First-principles data

Within r²SCAN molecular dynamics, the recoil ejection of AlCl from the surface of Cl-modified Al(100) (3.1 Cl nm⁻² added to the bare surface) (kick along the outward normal to the group fragment of 1 Al and 1 Cl as a whole with ligands that it shared with its neighbours, which has 6 Al-Al and 1 Cl-Al bonds to the surface and whose Al lies 3.98 Å below the highest atom, 1.27 nm² cell at 0 K, one trajectory after a recoil of 4.351 eV) is found to have a magnetic moment within the fragment of 1 Al and 1 Cl's atomic spheres (at 159.24 fs) of 0.00 μB, a magnetic moment within the fragment of 1 Al and 1 Cl's atomic spheres (at 202.1 fs) of 0.00 μB, a magnetic moment within the fragment of 1 Al and 1 Cl's atomic spheres (at 252.74 fs) of 0.00 μB, a magnetic moment within the fragment of 1 Al and 1 Cl's atomic spheres (at 307.28 fs) of 0.00 μB and a magnetic moment within the fragment of 1 Al and 1 Cl's atomic spheres (at 357.93 fs) of 0.00 μB.
A substitutional gallium dopant next to a substitutional sulfur dopant in diamond-cubic Ge [Fd-3m] (at the measured lattice, charge 0, spin 1/2, about C3v symmetry, nucleus: Ge with 4 Ge at 2.45 to 2.46 Å, 3.94 Å from the atom with the most spin, mean of 6 alike) was studied in HSE06 (remark: the cell is far too small for this state; sensitive to the k-mesh; rough, as it's sensitive to the k-mesh; the isotropic part lacks core polarization), where its isotropic component of the germanium-73 hyperfine tensor equals -20.1 MHz and its uniaxial part (A∥ − A_iso)/2 of the Ge-73 hyperfine tensor equals -0.52 MHz.
The reaction O-Ta(NMe2)4* + H2O → O-Ta(NMe2)3(OH)* + HNMe2 (co-reactant's ligand exchange; following O-H* + Ta(NMe2)5 → O-Ta(NMe2)4* + HNMe2; the grafted Ta is bonded to one O of the surface) on hydroxylated α-Al2O3(0001) (15.3 bridging OH nm⁻²) (A_cell = 1.37 nm²) was studied in RPBE//r²SCAN+rVV10 (remark: not checked against measurements), where its adsorption energy E_ads of the reactant (negative = exothermic) equals -0.18 eV, its overall reaction energy ΔE (isolated reactants → isolated products) equals -1.32 eV, its reaction energy ΔE_r before product desorption, referenced to the separated reactants equals -0.87 eV and its energy change on desorption of the product molecule (adsorbed → gas) equals -0.44 eV.
The band of the symmetric Si-C stretch of CH3 bonded to Si (one mode per cell) at the reacting site after the step SiMe3(NMe2) → SiMe3* + NMe2* on Au(111) with no preadsorbed species (1.2 nm² per periodic cell) was studied in PBEsol (remark: such values missed their lab check in r2SCAN+rVV10; the real surface's full reconstruction is left out; the product may have lower forms), where its wave number (harmonic) equals 608 cm-1.
Within PBEsol, the band of the bend of OH bonded to Si and Zn (one mode per cell) at the reacting site before the step Zn-O-H* + HfCl4 → Zn-O-HfCl3* + HCl (earlier: ZnMe2 binds at O-H and loses Me as CH4, then H2O replaces the grafted group's Me with OH, releasing CH4) on α-cristobalite SiO2(101) with 4.9 single silanols per nm² (1.6 nm² cell) (remark: such values missed their lab check in r2SCAN+rVV10) is found to have a wave number (harmonic) of 996 cm-1.
the gas-phase ligand exchange Ir(EtCp)(cod) + AlH3 → IrH(cod) + AlH2(EtCp) (cod: 1,5-cyclooctadiene) was studied in transition-state theory with Eckart tunneling on PW6B95-D3(BJ)//ωB97X-D3(BJ) (remark: not checked against measurements; in ωB97M-V at 300 °C it's limited by the products' separation, so only an upper bound; one step's saddle wasn't found in DFT), where its log10 rate constant (cm3 molecule-1 s-1, 100 °C, high-P limit) equals -25.8, its log10 rate constant (cm3 molecule-1 s-1, 200 °C, high-P limit) equals -21.7, its log10 rate constant (cm3 molecule-1 s-1, 300 °C, high-P limit) equals -18.9 and its log10 rate constant (cm3 molecule-1 s-1, 400 °C, high-P limit) equals -17.1.
Within rev-vdW-DF2, the reaction SiCH3* → CH3* + Si* on Al/Cu-terminated θ-CuAl2(101) (remark: this method missed its lab check) is found to have an intrinsic activation energy of the surface step, from the adsorbed reactant of 0.92 eV.
a single Ni-for-Si substitution 2.8 Å deep in the Si/Ti-terminated C54-TiSi2(131) slab (axes chosen so that a < b < c) was studied in r²SCAN+rVV10 on rescaled rev-vdW-DF2 geometries (remark: the same calculation in rev-vdW-DF2 missed its lab check on pure metals), where its E_f(Ni_Si) referenced to solid Si and FM bulk Ni equals 0.76 eV and its segregation energy relative to the equivalent site 4.6 Å below the surface (negative if this site is favored) equals -0.49 eV.